Computed values

r²SCAN gives an O vacancy near the monoclinic-ZrO2(001)/amorphous-SiO2 interface (0.6 Å from interface 1 in a-SiO2, coordinated by 1 Si and 1 Zr) (remark: one site in one model; shallow levels aren't counted) a most stable charge state for EF at the valence band maximum of monoclinic ZrO2 of 2 e and a lowest-formation-energy charge state for EF at the conduction band edge of m-ZrO2 of 0.00 e.